When Co on Ge's site at the 30° Shockley partial in germanium (space group Fd3̄m) (Burgers vector 1/6⟨112⟩, line along ⟨110⟩, glide plane (111), core structure: glide set, with its core atoms paired along the line, one defect per 16.1 Å of line) is calculated with HSE06 on r2SCAN geometries (remark: the same calculation in r2SCAN missed its lab check in Si; an electronic state is unsure), the defect–dislocation binding energy at midgap E_F, q = -1 at the core and q = -2 in the bulk, positive for attraction is 0.68 eV and the defect–dislocation interaction energy at defect charge q = -1, with attraction counted as positive is 0.81 eV. We ran r2SCAN on RPBE geometries on Mg on Co's site at the basal ⟨a⟩ edge dislocation in cobalt metal (space group P6₃/mmc) (slip vector 1/3⟨11-20⟩, slip plane (0001), line sense along ⟨1-100⟩, linear defect density 1 per 8.7 Å) (remark: this method missed its lab check in other metals; this method wrongly puts fcc cobalt below hcp) and found that its segregation energy to the dislocation, sign chosen so that positive means attraction is 0.46 eV. We ran DFT-r2SCAN on interstitial H at the perfect screw dislocation in Si (space group Fd-3m) (Burgers vector 1/2⟨110⟩, line along ⟨110⟩, core structure: glide set, reconstructed with a double period, one defect per 15.4 Å of line) (remark: this method missed its lab check) and found that its defect–dislocation interaction energy at defect charge q = +1, with attraction counted as positive is 0.82 eV and its defect–dislocation interaction energy at defect charge q = 0, with attraction counted as positive is 1.10 eV. We ran HSE06 on r2SCAN geometries on Ga on As's site at the As core of the 30° Shockley partial in gallium monoarsenide (space group F4̄3m) (Burgers vector 1/6⟨112⟩, line along ⟨110⟩, glide plane (111), core structure: glide set, with its core atoms paired along the line, one defect per 16.0 Å of line) (remark: the same calculation in r2SCAN missed its lab check in Si; includes the potential of a charged line, which depends on the cell) and found that its binding energy to the dislocation (positive = attractive) at a Fermi level 0.12 eV above the VBM is 1.37 eV and its binding energy to the dislocation (positive = attractive) at a Fermi level 0.93 eV above the VBM is 1.27 eV. When Os on Ru's site at the prismatic ⟨a⟩ edge dislocation in elemental ruthenium (space group P6₃/mmc) (slip vector 1/3⟨11-20⟩, slip plane (11̄00), dislocation line parallel to [0001], linear defect density 1 per 8.5 Å) is calculated with r2SCAN on PBEsol geometries (remark: this method missed its lab check in other metals), the segregation energy to the dislocation, sign chosen so that positive means attraction is 0.04 eV. When interstitial B at the 1/2⟨110⟩ 60° dislocation in elemental rhodium (space group Fm3̄m) (slip vector 1/2⟨110⟩ on (111), line sense along ⟨110⟩, one defect per 8.0 Å of dislocation length) is calculated with r2SCAN on PBEsol geometries (remark: this method missed its lab check in other metals), the segregation energy to the dislocation, sign chosen so that positive means attraction is 0.76 eV. We ran DFT-r2SCAN on interstitial H at the C core of the basal 30° Shockley partial in SiC (space group P63mc) (4H polytype, Burgers vector 1/3⟨1-100⟩, line along ⟨11-20⟩, glide plane (0001), core structure: glide set, with its core atoms paired along the line, one defect per 12.3 Å of line) (remark: this method missed its lab check in Si; the core shifts or is rebuilt, so it depends on the defects' spacing) and found that its binding energy to the dislocation (positive = attractive) at a Fermi level 0.44 eV above the VBM is 2.01 eV and its binding energy to the dislocation (positive = attractive) at a Fermi level 1.85 eV above the VBM is 2.95 eV. We ran DFT-PBEsol on Ru on W's site at the 1/2⟨111⟩ 71° mixed dislocation in W (space group Im-3m) (Burgers vector 1/2⟨111⟩, line along ⟨111⟩, glide plane (110), one defect per 8.2 Å of line) (remark: the same calculation in r2SCAN missed its lab check) and found that its segregation energy to the dislocation, sign chosen so that positive means attraction is 1.10 eV. When Ti on Ga's site at the threading edge (a-type) dislocation in gallium mononitride (space group P6₃mc) (Burgers vector 1/3⟨11-20⟩, line along [0001], glide plane (1-100), core structure: 5/7 ring, one defect per 10.4 Å of line) is calculated with HSE06 on r2SCAN geometries (remark: the same calculation in r2SCAN missed its lab check in Si; the core shifts or is rebuilt, so it depends on the defects' spacing), the defect–dislocation interaction energy at defect charge q = +1, with attraction counted as positive is 0.27 eV. When Cr on Ir's site at the 1/2⟨110⟩ 60° dislocation in Ir (space group Fm-3m) (Burgers vector 1/2⟨110⟩, line along ⟨110⟩, glide plane (111), one defect per 8.1 Å of line) is calculated with RPBE on PBEsol geometries (remark: the same calculation in r2SCAN missed its lab check in other metals), the segregation energy to the dislocation, sign chosen so that positive means attraction is 0.23 eV. We ran RPBE on PBEsol geometries on interstitial O at the 1/2⟨110⟩ 60° dislocation in copper (space group Fm3̄m) (slip vector 1/2⟨110⟩ on (111), line sense along ⟨110⟩, one defect per 7.6 Å of dislocation length) (remark: the same calculation in r2SCAN missed its lab check) and found that its segregation energy to the dislocation, sign chosen so that positive means attraction is 0.52 eV. When Ga on Al's site at the 1/2⟨110⟩ edge dislocation in aluminium (space group Fm3̄m) (slip vector 1/2⟨110⟩ on (111), line sense along ⟨112⟩, one defect per 9.8 Å of dislocation length) is calculated with r2SCAN on PBEsol geometries (remark: this method missed its lab check), the segregation energy to the dislocation, sign chosen so that positive means attraction is 0.10 eV. When interstitial B at the ⟨100⟩ edge dislocation in molybdenum (space group Im3̄m) (b = ⟨100⟩, line direction ⟨011⟩, slip plane (011), defect spacing of 8.9 Å along the line) is calculated with r2SCAN on PBEsol geometries (remark: this method missed its lab check in other metals), the segregation energy to the dislocation, sign chosen so that positive means attraction is 3.43 eV.